r²SCAN predicts that Au<sub>2</sub>PdMg<sub>8</sub> in Immm has a ρλ along the worst axis of 15.0 ×10⁻¹⁶ Ω m². HSE06 gives K3La2USe6 in C2/m a calculated band-gap energy of 1.4 eV. r²SCAN gives Zn<sub>2</sub>Cu<sub>5</sub>Ge in I4/mmm a lightness (L*) of 87, an a* value of -2, a yellowness (b*) of 14 and a CIELAB chroma C* of 14. HSE06 gives Au<sub>2</sub>ZnO<sub>4</sub> in I4<sub>1</sub>/amd a calculated minimum direct energy gap of 3.13 eV, a calculated E<sub>g</sub>^SOC of 2.53 eV and a calculated spin-orbit-corrected direct band-gap energy of 3.13 eV. r²SCAN predicts that SnAu<sub>3</sub>Sr<sub>2</sub>Ge<sub>4</sub> in P-4m2 has a reflectivity for light of wavelength 450 nm of 49 %, a reflectivity for light of wavelength 550 nm of 56 %, a reflectivity for light of wavelength 633 nm of 54 % and a reflectivity for light of wavelength 650 nm of 54 %. r²SCAN gives Mo<sub>8</sub>VNb<sub>3</sub> in Immm a PDOS(E<sub>F</sub>) of niobium 4d orbitals per eV per atom of Nb of 0.38, a PDOS(E<sub>F</sub>) of vanadium 3d orbitals per eV per atom of V of 0.70 and a PDOS(E<sub>F</sub>) of molybdenum 4d orbitals per eV per atom of Mo of 0.35. r²SCAN predicts that InAu<sub>2</sub>Sb in Amm2 has a lightness (L*) of 90, an a* value of 1, a yellowness (b*) of 3 and a CIELAB chroma C* of 3. r²SCAN predicts that Zn<sub>11</sub>Yb in I4<sub>1</sub>/amd has an imaginary part of the interband dielectric function at 0.5 eV of 93, an imaginary part of the interband dielectric function at 0.75 eV of 61, an imaginary part of the interband dielectric function at 1 eV of 47, an imaginary part of the interband dielectric function at 1.25 eV of 54, an imaginary part of the interband dielectric function at 1.5 eV of 53 and an imaginary part of the interband dielectric function at 2 eV of 45. r2SCAN+U+rVV10 shifted to the HSE06 gap predicts that CoYRbCl<sub>6</sub> in C2 has a photon energy hν at the 1 per micron onset of direct absorption of 4.69 eV, a calculated energy difference ΔE (absorption onset minus band gap) of 0.09 eV, a photon energy hν at the 10 per micron onset of direct absorption of 5.83 eV, an optical absorption coefficient for vertical transitions at a wavelength of 589 nm of 0.00 per μm and a η<sub>max</sub> of an ideal 0.5 μm thick solar cell (direct transitions only) of 0.0 %. r2SCAN+U gives V<sub>13</sub>BaO<sub>18</sub> in P1 an elastic tensor component C<sub>45</sub> of -4.7 GPa, an elastic tensor component C<sub>46</sub> of -18.6 GPa and an elastic tensor component C<sub>56</sub> of -3.5 GPa. HSE06 gives Ca<sub>3</sub>Be<sub>6</sub>B<sub>5</sub>O<sub>16</sub>F in P6<sub>3</sub>/m a calculated minimum direct energy gap of 7.73 eV and a calculated E<sub>g</sub>^SOC of 7.73 eV. r²SCAN predicts that Ru<sub>3</sub>FeLa<sub>2</sub> in R-3m has a La atomic magnetic moment μ(La) of -0.12 μB, a Fe atomic magnetic moment μ(Fe) of 2.89 μB and a Ru atomic magnetic moment μ(Ru) of 0.55 μB. r²SCAN predicts that Rh<sub>2</sub>YLaGe<sub>4</sub> in Immm has a volume-normalised absorption cross-section of a small spherical particle in water over 400–700 nm of 14 μm²/μm³ and a volume-normalised absorption cross-section of a small spherical particle in water over 700–1350 nm of 6.7 μm²/μm³. r²SCAN predicts that PdIr<sub>2</sub>CoLa<sub>6</sub> in R3 has a Fermi-level DOS including spin-orbit effects of 0.68 per eV per atom. r2SCAN+rVV10 predicts that KCs<sub>2</sub>AsCl<sub>6</sub> in Fm-3m has a nearest-neighbour As–Cl distance of 2.49 Å, a nearest-neighbour K–Cl distance of 2.92 Å and a nearest-neighbour Cs–Cl distance of 3.83 Å. r2SCAN+U+rVV10 gives NiSeO<sub>3</sub> in C2/m an average spin moment m<sub>s</sub> per Ni site including the moments it induces of 2 μB. r²SCAN predicts that YbMgSi in Pnma has a compression modulus of 58 GPa. r²SCAN gives Sn<sub>2</sub>ZnLa in P4/nmm a ρλ along the worst axis of 34.9 ×10⁻¹⁶ Ω m². r²SCAN gives Rh2Ga2Ge in P-3m1 a PDOS(E<sub>F</sub>) of rhodium 4d orbitals per eV per atom of Rh of 0.56, a PDOS(E<sub>F</sub>) of gallium 4s orbitals per eV per atom of Ga of 0.099, a PDOS(E<sub>F</sub>) of gallium 4p orbitals per eV per atom of Ga of 0.22, a PDOS(E<sub>F</sub>) of germanium 4s orbitals per eV per atom of Ge of 0.13 and a PDOS(E<sub>F</sub>) of germanium 4p orbitals per eV per atom of Ge of 0.25. r2SCAN+rVV10 predicts that AuRbSe in Cmcm has a nearest-neighbour Au–Se distance of 2.43 Å and a nearest-neighbour Rb–Se distance of 3.43 Å. r2SCAN+rVV10 gives Cs8HI4Br3 in R-3m a mean atoms-in-molecules (AIM) charge on Cs of 0.82 e, a mean atoms-in-molecules (AIM) charge on H of -0.79 e, a mean atoms-in-molecules (AIM) charge on I of -0.81 e and a mean atoms-in-molecules (AIM) charge on Br of -0.84 e. r2SCAN+rVV10 predicts that C14H8ClCuN4 in P2/c has a calculated minimum direct energy gap of 0.79 eV. r2SCAN + SOC predicts that AgLiF<sub>4</sub> in C2/c has a magnitude of the valence-band spin splitting of 0.00 meV, a linear-in-k valence-band spin-splitting parameter of 0.00 eV Å, a conduction-band spin splitting Δ<sub>c</sub> of 0.00 meV and a linear spin-splitting coefficient of the conduction band of 0.00 eV Å. r2SCAN+rVV10 gives Y<sub>3</sub>CeNa<sub>3</sub>Se<sub>8</sub> in R-3m an energy separation between the two highest valence bands of 0.00 eV.